First-principles data

We ran vdW-DF-cx on TlLaOF2 in R-3m and found that its net magnetization is 0.0 Bohr magnetons per atom.